- tetragonal pentavanadium trisilicide, structure optimized with r2SCAN: HSE06 + Boltzmann transport with a constant mean free path (remark: the same calculation in r2SCAN missed its lab check; the mean Hall coefficient's sign depends on the scattering that is assumed) ordinary R_H (B ∥ a, B → 0, 295 K) 2.77 ×10⁻¹⁰ m³/C, low-field ordinary Hall coeff. (295 K, B ∥ c, n-type negative) 9.85 ×10⁻¹⁰ m³/C, ordinary Hall coefficient R_0 in the weak-field limit at 295 K, averaged over directions (negative for electron-like carriers) 5.13 ×10⁻¹⁰ m³/C
- Ta₂PdSe₆ [C2/m, #12], relaxed using the r2SCAN functional, b the shortest axis and a the longest: r2SCAN+SOC + Boltzmann transport with a constant relaxation time (remark: the same calculation in r2SCAN missed its lab check on Hall coefficients for a constant mean free path; without dispersion, so weakly bound layers or chains may lie too far apart; the mean Hall coefficient's sign depends on the scattering that is assumed; so anisotropic that a polycrystal's value can lie far from the mean; numerically unsure, as it hardly conducts in one direction) ordinary Hall coefficient R_0 in the weak-field limit at 295 K, averaged over directions (negative for electron-like carriers) 29.3 ×10⁻¹⁰ m³/C
- Mg₃Au [P-3c1, #165], structure optimized with r2SCAN: PBEsol + Boltzmann transport with a constant mean free path (remark: the same calculation in r2SCAN missed its lab check; a component's sign depends on the scattering that is assumed) ordinary R_H (B ∥ a, B → 0, 295 K) 1.23 ×10⁻¹⁰ m³/C, low-field ordinary Hall coeff. (295 K, B ∥ c, n-type negative) -0.511 ×10⁻¹⁰ m³/C, ordinary Hall coefficient R_0 in the weak-field limit at 295 K, averaged over directions (negative for electron-like carriers) 0.651 ×10⁻¹⁰ m³/C
- ZrCuGeAs [P4/nmm, #129], structure optimized with r2SCAN: HSE06 + Boltzmann transport with a constant mean free path (remark: the same calculation in r2SCAN missed its lab check; a component's sign depends on the scattering that is assumed; so anisotropic that a polycrystal's value can lie far from the mean) ordinary R_H (B ∥ a, B → 0, 295 K) -19.3 ×10⁻¹⁰ m³/C, low-field ordinary Hall coeff. (295 K, B ∥ c, n-type negative) -0.091 ×10⁻¹⁰ m³/C, ordinary Hall coefficient R_0 in the weak-field limit at 295 K, averaged over directions (negative for electron-like carriers) -12.9 ×10⁻¹⁰ m³/C
- HfPdGa [P-62c, #190], structure optimized with r2SCAN: r2SCAN + Boltzmann transport with a constant mean free path (remark: this method missed its lab check; so anisotropic that a polycrystal's value can lie far from the mean) ordinary R_H (B ∥ a, B → 0, 295 K) -3.68 ×10⁻¹⁰ m³/C, low-field ordinary Hall coeff. (295 K, B ∥ c, n-type negative) -21.5 ×10⁻¹⁰ m³/C, ordinary Hall coefficient R_0 in the weak-field limit at 295 K, averaged over directions (negative for electron-like carriers) -9.62 ×10⁻¹⁰ m³/C
- Cu₅Sn₂Te₇ [C2, #5], relaxed using the r2SCAN functional, b the shortest axis and a the longest: r2SCAN+SOC + Boltzmann transport with a constant mean free path (remark: the same calculation in r2SCAN missed its lab check; without dispersion, so weakly bound layers or chains may lie too far apart) ordinary Hall coefficient R_0 in the weak-field limit at 295 K, averaged over directions (negative for electron-like carriers) 20.2 ×10⁻¹⁰ m³/C
- post-perovskite NaIrO₃, r2SCAN cell and atomic positions, with b > c > a: LAK + Boltzmann transport with a constant mean free path (remark: the same calculation in r2SCAN missed its lab check; so anisotropic that a polycrystal's value can lie far from the mean; numerically unsure, as it hardly conducts in one direction) ordinary R_H (B ∥ a, B → 0, 295 K) -6.55 ×10⁻¹⁰ m³/C, low-field Hall coefficient R_0 for H ∥ b at T = 295 K -1.69 ×10⁻¹⁰ m³/C, low-field ordinary Hall coeff. (295 K, B ∥ c, n-type negative) 0.547 ×10⁻¹⁰ m³/C, ordinary Hall coefficient R_0 in the weak-field limit at 295 K, averaged over directions (negative for electron-like carriers) -2.56 ×10⁻¹⁰ m³/C
- YPt₂Sn [P6₃/mmc, #194], structure optimized with r2SCAN: PBEsol + Boltzmann transport with a constant relaxation time (remark: the same calculation in r2SCAN missed its lab check on Hall coefficients for a constant mean free path; so anisotropic that a polycrystal's value can lie far from the mean) ordinary R_H (B ∥ a, B → 0, 295 K) 1.54 ×10⁻¹⁰ m³/C, low-field ordinary Hall coeff. (295 K, B ∥ c, n-type negative) 5.82 ×10⁻¹⁰ m³/C, ordinary Hall coefficient R_0 in the weak-field limit at 295 K, averaged over directions (negative for electron-like carriers) 2.97 ×10⁻¹⁰ m³/C
- zirconium silicon telluride [P4/nmm, #129], structure optimized with r2SCAN: LAK + Boltzmann transport with a constant mean free path (remark: the same calculation in r2SCAN missed its lab check; without dispersion, so weakly bound layers or chains may lie too far apart; so anisotropic that a polycrystal's value can lie far from the mean) ordinary R_H (B ∥ a, B → 0, 295 K) -13.8 ×10⁻¹⁰ m³/C, low-field ordinary Hall coeff. (295 K, B ∥ c, n-type negative) 1.07 ×10⁻¹⁰ m³/C, ordinary Hall coefficient R_0 in the weak-field limit at 295 K, averaged over directions (negative for electron-like carriers) -8.82 ×10⁻¹⁰ m³/C
- LaAuCd [P-62m, #189], structure optimized with r2SCAN: HSE06 + Boltzmann transport with a constant relaxation time (remark: the same calculation in r2SCAN missed its lab check on Hall coefficients for a constant mean free path; a component's sign depends on the scattering that is assumed) ordinary R_H (B ∥ a, B → 0, 295 K) 1.86 ×10⁻¹⁰ m³/C, low-field ordinary Hall coeff. (295 K, B ∥ c, n-type negative) 8.67 ×10⁻¹⁰ m³/C, ordinary Hall coefficient R_0 in the weak-field limit at 295 K, averaged over directions (negative for electron-like carriers) 4.13 ×10⁻¹⁰ m³/C
- MAX-phase Mo₂GaC, structure optimized with r2SCAN: HSE06 + Boltzmann transport with a constant mean free path (remark: the same calculation in r2SCAN missed its lab check; the mean Hall coefficient's sign depends on the scattering that is assumed; so anisotropic that a polycrystal's value can lie far from the mean) ordinary R_H (B ∥ a, B → 0, 295 K) -1.31 ×10⁻¹⁰ m³/C, low-field ordinary Hall coeff. (295 K, B ∥ c, n-type negative) 0.039 ×10⁻¹⁰ m³/C, ordinary Hall coefficient R_0 in the weak-field limit at 295 K, averaged over directions (negative for electron-like carriers) -0.861 ×10⁻¹⁰ m³/C
- C14 Laves phase KPb₂, structure optimized with r2SCAN: r2SCAN + Boltzmann transport with a constant relaxation time (remark: this method missed its lab check on Hall coefficients for a constant mean free path) ordinary R_H (B ∥ a, B → 0, 295 K) -3.65 ×10⁻¹⁰ m³/C, low-field ordinary Hall coeff. (295 K, B ∥ c, n-type negative) 0.696 ×10⁻¹⁰ m³/C, ordinary Hall coefficient R_0 in the weak-field limit at 295 K, averaged over directions (negative for electron-like carriers) -2.20 ×10⁻¹⁰ m³/C